First-principles data

We ran rVV10 on substitutional gold on the lead site (Au_Pb) in galena (PbS) (space group Fm-3m) (1 in 16) (remark: doubtful) and found that its energy of substitution is 2.05 eV.